Computed values

compound  case  theory  remark  result
precursor complex in the gas-phase ligand metathesis of Co(CH$_{2}$CHCH$_{2}$)(CO)$_{3}$ with BH$_{3}$ giving CoH(CO)$_{3}$ and BH$_{2}$CH$_{2}$CHCH$_{2}$  S = 0  ωB97X-D3(BJ)  -  entropy at 298 K and 1 bar relative to the separated reactants -148.4 J/(mol K); Co-B distance (additional bond between the two reactants) 2.33 Å; Co-B Mayer bond order (additional bond between the two reactants) 0.29; C-B distance (additional bond between the two reactants) 1.54 Å; C-B Mayer bond order (additional bond between the two reactants) 0.92; total Hirshfeld charge on the first reactant's atoms 0.19 e
product complex of the gas-phase abstraction WH2Cp2 + H → WHCp2 + H2  spin doublet  ωB97X-D3(BJ)  -  entropy at 298 K and 1 bar relative to the separated reactants -48.6 J/(mol K); total Hirshfeld charge on the first reactant's atoms 0.01 e; net spin population on the first reactant's atoms 0.99
pre-reaction complex of the gas-phase reaction HfI$_{4}$ + Si(NH$_{2}$)(OSiH$_{3}$)$_{3}$ → Hf(NH$_{2}$)I$_{3}$ + SiI(OSiH$_{3}$)$_{3}$  singlet; second reactant: a molecular model of an amino group on oxide; surface modeled: silicon oxynitride  ωB97X-D3(BJ)  -  entropy at 298 K and 1 bar relative to the separated reactants -239.1 J/(mol K); Hf-O distance (additional bond between the two reactants) 2.33 Å; Hf-O Mayer bond order (additional bond between the two reactants) 0.29; total Hirshfeld charge on the first reactant's atoms -0.22 e
reactant complex of the gas-phase reaction Ru(C2H5)Cp(CO) + Si(NH2)4 → RuH(NHSi(NH2)3)(C2H5)Cp(CO)  singlet; second reactant: a molecular model of an amino group; surface modeled: silicon nitride  ωB97X-D3(BJ)  -  entropy at 298 K and 1 bar relative to the separated reactants -173.8 J/(mol K); total Hirshfeld charge on the first reactant's atoms -0.17 e
gas-phase complex of C$_{6}$H$_{5}$NH$_{2}$ with Si(O)(OSiH$_{3}$)$_{2}$ prior to their reaction to form Si(OH)(OSiH$_{3}$)$_{2}$(NHC$_{6}$H$_{5}$)  singlet; second reactant: a molecular model of a silanone, which is an Si=O; surface modeled: silica  ωB97X-D3(BJ)  -  entropy at 298 K and 1 bar relative to the separated reactants -186.3 J/(mol K); total Hirshfeld charge on the first reactant's atoms 0.45 e
the product complex of the gas-phase oxygen transfer RhCl(CO) + N2O → RhOCl(CO) + N2  triplet  ωB97X-D3(BJ)  -  entropy at 298 K and 1 bar relative to the separated reactants -118.9 J/(mol K); Rh-N distance (additional bond between the two reactants) 2.15 Å; Rh-N Mayer bond order (additional bond between the two reactants) 0.28; Cl-O distance (additional bond between the two reactants) 4.06 Å; Cl-O Mayer bond order (additional bond between the two reactants) 0.12; total Hirshfeld charge on the first reactant's atoms 0.14 e
post-abstraction complex for RuCl₄ + SiCl₃ → RuCl₃ + SiCl₄ (gas phase)  doublet  ωB97X-D3(BJ)  a ground state's spin is unsure  entropy at 298 K and 1 bar relative to the separated reactants -164.1 J/(mol K)
ligand-transfer intermediate in the gas-phase reaction MoO₂F₂ + AlCl₃ → MoO₂ClF + AlCl₂F  singlet, with both the old and the new bonds  ωB97X-D3(BJ)  -  entropy at 298 K and 1 bar relative to the separated reactants -151.9 J/(mol K); total Hirshfeld charge on the first reactant's atoms 0.01 e
product complex of the gas-phase reaction HfCpCl3 + SiH(OSiH3)3 → HfHCpCl2 + SiCl(OSiH3)3  singlet; second reactant: a molecular model of a hydride; surface modeled: silica  ωB97X-D3(BJ)  -  entropy at 298 K and 1 bar relative to the separated reactants -221.6 J/(mol K); Hf-O distance (additional bond between the two reactants) 2.30 Å; Hf-O Mayer bond order (additional bond between the two reactants) 0.29; total Hirshfeld charge on the first reactant's atoms 0.03 e
prereaction complex for gas-phase formation of MoO$_{2}$(OOH)Cl and HCl from MoO$_{2}$Cl$_{2}$ and H$_{2}$O$_{2}$ by protonolysis  S = 0  ωB97X-D3(BJ)  -  entropy at 298 K and 1 bar relative to the separated reactants -152.4 J/(mol K); total Hirshfeld charge on the first reactant's atoms -0.08 e
product complex of the gas-phase abstraction MoH2Cp2 + Cl → MoHCp2 + HCl  spin doublet  ωB97X-D3(BJ)  -  entropy at 298 K and 1 bar relative to the separated reactants -93.4 J/(mol K); total Hirshfeld charge on the first reactant's atoms 0.19 e; net spin population on the first reactant's atoms 1.00
product complex of the gas-phase ligand exchange Rh(acac)(cod) + SiH2Cl2 → Rh(cod)Cl + SiH2ClOC(CH3)(CHC(CH3)(O))  singlet; acac: acetylacetonate, cod: 1,5-cyclooctadiene  ωB97X-D3(BJ)  -  entropy at 298 K and 1 bar relative to the separated reactants -175.8 J/(mol K); Rh-Cl distance (additional bond between the two reactants) 2.45 Å; Rh-Cl Mayer bond order (additional bond between the two reactants) 0.44; total Hirshfeld charge on the first reactant's atoms 0.30 e
reactant-side complex in the gas-phase protolytic ligand exchange RhCl(CO)₂ + (CH₃)₂NNH₂ → Rh(CH₃N(CH₃)NH)(CO)₂ + HCl  singlet  ωB97X-D3(BJ)  -  entropy at 298 K and 1 bar relative to the separated reactants -194.7 J/(mol K); total Hirshfeld charge on the first reactant's atoms -0.18 e
gas-phase complex of CH$_{3}$CH$_{2}$SH with Si(O)(OSiH$_{3}$)$_{2}$ prior to their reaction to form Si(OH)(OSiH$_{3}$)$_{2}$(SCH$_{2}$CH$_{3}$)  singlet; second reactant: a molecular model of a silanone, which is an Si=O; surface modeled: silica  ωB97X-D3(BJ)  -  entropy at 298 K and 1 bar relative to the separated reactants -180.1 J/(mol K); total Hirshfeld charge on the first reactant's atoms 0.40 e
pre-reactive complex of the abstraction WF$_{5}$ + H → WF$_{4}$ + HF in the gas phase  S = 0  ωB97X-D3(BJ)  -  entropy at 298 K and 1 bar relative to the separated reactants -119.9 J/(mol K); W-H distance (additional bond between the two reactants) 1.71 Å; W-H Mayer bond order (additional bond between the two reactants) 0.95; total Hirshfeld charge on the first reactant's atoms 0.06 e
precursor complex in the gas-phase ligand metathesis of GaF$_{3}$ with SiH$_{2}$Cl$_{2}$ giving GaHF$_{2}$ and SiHCl$_{2}$F  S = 0  ωB97X-D3(BJ)  -  entropy at 298 K and 1 bar relative to the separated reactants -145.3 J/(mol K); Ga-Cl distance (additional bond between the two reactants) 2.42 Å; Ga-Cl Mayer bond order (additional bond between the two reactants) 0.41; total Hirshfeld charge on the first reactant's atoms -0.23 e